Simulation summary

* orthorhombic Co5Si in Amm2, No. 38: PBEsol (remark: doubtful: it relaxed to a cell whose proportions differ from the given one's by over 8%) density of states N(E) averaged over approximately E_F ± 0.4 eV 1.218 states/eV per atom, spin polarisation of the electronic states near the Fermi level -44.96 %, largest atomic spin magnetic moment 1.325 Bohr magnetons
* trigonal NbMoSi4C6 in P3m1, No. 156: TM density of states N(E) averaged over approximately E_F ± 0.4 eV 0.341 states/eV per atom, spin polarisation of the electronic states near the Fermi level 0.55 %, largest atomic spin magnetic moment 0.244 Bohr magnetons
* InBiO4 in C2/c: mBEEF density of states N(E) averaged over approximately E_F ± 0.4 eV 0.397 states/eV per atom
* rhombohedral Pt3SSe5 in R3, No. 146: rVV10 density of states N(E) averaged over approximately E_F ± 0.4 eV 0.259 states/eV per atom
* monoclinic Y4HfZrN6 in C2/m, No. 12, ε_biax = -3.6% in the (001) plane: HSE06 density of states N(E) averaged over approximately E_F ± 0.4 eV 0.155 states/eV per atom, E_strained − E_unstrained 52.69 meV atom⁻¹, mean in-plane stress σ_∥ (positive = tensile) -18.48 GPa
* orthorhombic lead dioxide (PbO2) in Pnma, No. 62: PBEsol density of states N(E) averaged over approximately E_F ± 0.4 eV 0.578 states/eV per atom, relative energy vs. the Pnnm polymorph 38.62 meV atom⁻¹
* tetragonal MgCu4P2 in P42/mnm, No. 136, ε_biax = -2.4% in the (001) plane, all other strains zero: HSE06 density of states N(E) averaged over approximately E_F ± 0.4 eV 0.081 states/eV per atom, E_strained − E_unstrained 12.25 meV atom⁻¹, mean in-plane stress σ_∥ (positive = tensile) -6.293 GPa
* triclinic Fe8Ga2AlZn in P-1, No. 2: BEEF-vdW density of states N(E) averaged over approximately E_F ± 0.4 eV 0.484 states/eV per atom, spin polarisation of the electronic states near the Fermi level -13.59 %, largest atomic spin magnetic moment 2.358 Bohr magnetons
* trigonal LiYAl4 in P-3m1, No. 164: SCAN density of states N(E) averaged over approximately E_F ± 0.4 eV 0.399 states/eV per atom
* tetragonal V2Ru3In in P4/mmm, No. 123: r2SCAN+rVV10 density of states N(E) averaged over approximately E_F ± 0.4 eV 0.937 states/eV per atom
* Zr2CN in P4mm: HSE06 density of states N(E) averaged over approximately E_F ± 0.4 eV 0.208 states/eV per atom
* orthorhombic FeSi4 in Fmmm, No. 69: PBEsol density of states N(E) averaged over approximately E_F ± 0.4 eV 0.356 states/eV per atom
* monoclinic YNbSe4 in C2/c, No. 15, ε_biax = -2% in the (010) plane: r2SCAN+SOC density of states N(E) averaged over approximately E_F ± 0.4 eV 0.086 states/eV per atom
* monoclinic LaFeSi2 in C2/m, No. 12: PBEsol density of states N(E) averaged over approximately E_F ± 0.4 eV 0.774 states/eV per atom
* tetragonal MnReRh4Al6 in I4/mmm, No. 139: rMS-RPBEl density of states N(E) averaged over approximately E_F ± 0.4 eV 0.337 states/eV per atom, spin polarisation of the electronic states near the Fermi level -22.74 %, largest atomic spin magnetic moment 3.027 Bohr magnetons
* tetragonal Rh5Au4 in I4/mmm, No. 139: HSE06 density of states N(E) averaged over approximately E_F ± 0.4 eV 0.832 states/eV per atom
* monoclinic MoW5Pt2 in C2/m, No. 12: HSEsol density of states N(E) averaged over approximately E_F ± 0.4 eV 0.573 states/eV per atom, mixing energy relative to Mo3Pt and W3Pt in the P2/m structure 1.025 meV atom⁻¹
* tetragonal YRu2GeAs in I4mm, No. 107: r²SCAN density of states N(E) averaged over approximately E_F ± 0.4 eV 0.376 states/eV per atom, highest zone-center phonon frequency of the computed cell 293.5 cm-1
* monoclinic Hf3TaRh4 in Cm, No. 8: r²SCAN density of states N(E) averaged over approximately E_F ± 0.4 eV 0.582 states/eV per atom, modulus of rigidity (Hill average) 41.63 GPa, Hill-averaged Young's modulus 116.5 GPa, highest zone-center phonon frequency of the computed cell 206.5 cm-1, mixing energy relative to TaRh and HfRh in the P21/m structure 14.06 meV atom⁻¹, ν_VRH 0.399
* orthorhombic TiCo2Ni in Cmmm, No. 65: r²SCAN (remark: doubtful) density of states N(E) averaged over approximately E_F ± 0.4 eV 0.516 states/eV per atom, spin polarisation of the electronic states near the Fermi level -82.32 %, highest zone-center phonon frequency of the computed cell 302.2 cm-1, largest atomic spin magnetic moment 1.349 Bohr magnetons
* tetragonal La4Rh4PbSi3 in I4mm, No. 107: PBEsol density of states N(E) averaged over approximately E_F ± 0.4 eV 0.886 states/eV per atom, modulus of rigidity (Hill average) 32.69 GPa, Hill-averaged Young's modulus 85.00 GPa, c11 170.9 GPa, c12 18.40 GPa, c13 49.48 GPa
* monoclinic PdPtTe2 in C2/m, No. 12: r²SCAN density of states N(E) averaged over approximately E_F ± 0.4 eV 0.490 states/eV per atom, highest zone-center phonon frequency of the computed cell 157.5 cm-1, mixing energy relative to PdTe and PtTe in the P63/mmc structure -20.43 meV atom⁻¹
* monoclinic YLu3Co4 in Cm, No. 8: PBEsol density of states N(E) averaged over approximately E_F ± 0.4 eV 1.102 states/eV per atom, modulus of rigidity (Hill average) 37.62 GPa, Hill-averaged Young's modulus 98.66 GPa, highest zone-center phonon frequency of the computed cell 276.4 cm-1, mixing energy relative to YCo and LuCo in the Cmcm structure 2.694 meV atom⁻¹, ν_VRH 0.311
* orthorhombic LaCoAgSi2 in F222, No. 22: LDA (VWN) density of states N(E) averaged over approximately E_F ± 0.4 eV 0.769 states/eV per atom, spin polarisation of the electronic states near the Fermi level -33.28 %, largest atomic spin magnetic moment 0.892 Bohr magnetons